Calculated properties

- bare (111) face of copper, (cyclopentadienyl)tris(dimethylamido)hafnium adsorbed on a full inhibitor layer of pivalic acid (bound by tBuCOOH → C5H9O2* + ½ H2; 3.4 per nm²), cell footprint 1.48 nm²: r2SCAN+rVV10 min. d(H···H) between adsorbate and inhibitor 2.21 Å, Δz of the precursor's Hf from the undisturbed layer's top heavy atom, positive above it 3.9 Å, total Bader charge of the adsorbed molecule 0.01 e
- amorphous SiO2 with 4.1 OH per nm², bis(ethylcyclopentadienyl)ruthenium adsorbed on a full inhibitor layer of trimethoxy(phenyl)silane (bound by SiPh(OMe)3 + H* → SiC8H11O2* + CH4O; 2.1 per nm²), less one molecule per cell,, 1.45 nm² cell: r2SCAN+rVV10 (remark: one patch of a glass that a learned potential made; the reference layer relaxed to a lower form; the slab has a lower form) min. d(H···H) between adsorbate and inhibitor 2.23 Å, Δz of the precursor's Ru from the undisturbed layer's top heavy atom, positive above it -1.6 Å, total Bader charge of the adsorbed molecule 0.01 e
- a-HfO2 (6.7 OH/nm²), tetrakis(tert-butoxo)hafnium adsorbed on a full inhibitor layer of acetylacetone (enol) (bound by Hacac + OH* → C5H7O2* + H2O; 3.3 per nm²), cell footprint 1.19 nm²: r2SCAN+rVV10 (remark: crowded by its periodic images; one patch of a glass that a learned potential made) min. d(H···H) between adsorbate and inhibitor 2.04 Å, Δz of the precursor's Hf from the undisturbed layer's top heavy atom, positive above it 2.4 Å, total Bader charge of the adsorbed molecule 0.00 e
- bare (0001) face of ruthenium, (2,4-dimethylpentadienyl)(ethylcyclopentadienyl)ruthenium adsorbed on a full inhibitor layer of butanethiol (bound by BuSH → C4H9S* + ½ H2; 5.7 per nm²), less one molecule per cell,, cell footprint 1.57 nm²: r2SCAN+rVV10 min. d(H···H) between adsorbate and inhibitor 2.13 Å, Δz of the precursor's Ru from the undisturbed layer's top heavy atom, positive above it 2.4 Å, total Bader charge of the adsorbed molecule 0.01 e
- a-Si3N4 with 4.3 NH2/nm² and 4.3 NH/nm², tricarbonyl(trimethylenemethane)ruthenium adsorbed on a full inhibitor layer of 2,2,6,6-tetramethyl-3,5-heptanedione (enol) (bound by Hthd + NH2* → C11H19O2* + NH3; 1.7 per nm²), cell footprint 1.16 nm²: r2SCAN+rVV10 (remark: one patch of a glass that a learned potential made; the slab has a lower form) min. d(H···H) between adsorbate and inhibitor 2.26 Å, Δz of the precursor's Ru from the undisturbed layer's top heavy atom, positive above it 2.1 Å, total Bader charge of the adsorbed molecule -0.01 e
- bare (110) face of tungsten, bis(cyclopentadienyl)dimethylhafnium adsorbed on a full inhibitor layer of acetylacetone (enol) (bound by Hacac → C5H7O2* + ½ H2; 2.7 per nm²), cell footprint 1.48 nm²: r2SCAN+rVV10 min. d(H···H) between adsorbate and inhibitor 2.15 Å, Δz of the precursor's Hf from the undisturbed layer's top heavy atom, positive above it 3.5 Å, total Bader charge of the adsorbed molecule 0.00 e
- bare (110) face of molybdenum, tricarbonyl(cycloheptatriene)molybdenum adsorbed on a full inhibitor layer of butylphosphonic acid (bound by BuPO3H2 → PC4H10O3* + ½ H2; 5.9 per nm²), less one molecule per cell,, cell footprint 1.54 nm²: r2SCAN+rVV10 (remark: the reference layer relaxed to a lower form) min. d(H···H) between adsorbate and inhibitor 2.10 Å, Δz of the precursor's Mo from the undisturbed layer's top heavy atom, positive above it 3.1 Å, total Bader charge of the adsorbed molecule -0.18 e
- clean TiN (100) facet, bis(cyclopentadienyl)ruthenium adsorbed on a full inhibitor layer of butanal (bound by butanal → C4H7O* + ½ H2; 5.6 per nm²), cell footprint 1.78 nm²: r2SCAN+rVV10 min. d(H···H) between adsorbate and inhibitor 2.15 Å, Δz of the precursor's Ru from the undisturbed layer's top heavy atom, positive above it 0.9 Å, total Bader charge of the adsorbed molecule 0.01 e
- a-Al2O3 (7.2 OH/nm²), tetrakis(dimethylamido)hafnium adsorbed on a full inhibitor layer of acetylacetone (enol) (bound by Hacac + OH* → C5H7O2* + H2O; 3.6 per nm²), less one molecule per cell,, cell footprint 1.11 nm²: r2SCAN+rVV10 (remark: one patch of a glass that a learned potential made; the slab has a lower form) min. d(H···H) between adsorbate and inhibitor 2.00 Å, Δz of the precursor's Hf from the undisturbed layer's top heavy atom, positive above it 0.9 Å, total Bader charge of the adsorbed molecule 0.02 e